Calculated properties

r2SCAN+rVV10 gives MoO3·H2O in P1, triclinic a net moment of 0.00 μB per atom.
r2SCAN+U gives FeMoO3 in C2/m a net moment of 0.40 μB per atom.
r2SCAN predicts that TiPbTeO6 in Pna21, orthorhombic has a net moment of 0.00 μB per atom.
r2SCAN predicts that Hf12Mg3YC4N12 in Im-3m, cubic has a net moment of 0.00 μB per atom.
r2SCAN+rVV10 gives Si2TeS in P21 a net moment of 0.00 μB per atom.
PBEsol gives NaLi2Y2Zr4N8 in P3m1 a net moment of 0.00 μB per atom.
r2SCAN gives RuAlB (ruthenium aluminum boride) in Cmcm, orthorhombic a net moment of 0.00 μB per atom.
r2SCAN+U gives γ-Fe2SiO4 in Fd-3m a net moment of 0.00 μB per atom.
HSE06 gives Zn4H2SCl4 in I-4, tetragonal a net moment of 0.00 μB per atom.
r2SCAN gives TlInF6 in P1 a net moment of 0.00 μB per atom.
r2SCAN gives Fe3Ga2Si3 (iron gallium silicide) in P-1, triclinic (remark: the magnetic order is undecided) a net moment of 0.00 μB per atom.
HSE06 gives Sr3Al2O6 (strontium aluminum oxide) in R-3c, rhombohedral a net moment of 0.00 μB per atom.
r2SCAN predicts that InGa2AlS4 in P3m1 has a net moment of 0.00 μB per atom.
r2SCAN gives Mg2GaSbN4 in Pc a net moment of 0.00 μB per atom.
r2SCAN+U predicts that Pt2HfO6 in P-31m has a net moment of 0.00 μB per atom.
r2SCAN predicts that Ag2InAlTe4 (silver indium aluminum telluride) in I-4, tetragonal has a net moment of 0.00 μB per atom.
r2SCAN gives NiIr2Sn3 in P-6m2 a net moment of 0.00 μB per atom.
r2SCAN predicts that SrBr2 in Pbca has a net moment of 0.00 μB per atom.
r2SCAN predicts that Li2NiO2 in P-3m1 has a net moment of 0.00 μB per atom.
r2SCAN gives GaAlF6 (gallium aluminum fluoride) in Imma, orthorhombic a net moment of 0.00 μB per atom.
r2SCAN gives Li3Rh in P63/mmc a net moment of 0.00 μB per atom.
HSE06 predicts that SrGa2H6 (strontium gallium hydride) in Pa-3, cubic has a net moment of 0.00 μB per atom.
r2SCAN gives HfBa2Si2O8 in P-3, trigonal a net moment of 0.00 μB per atom.
rev-vdW-DF2 predicts that Rb6PdGe2S8 in C2/m has a net moment of 0.00 μB per atom.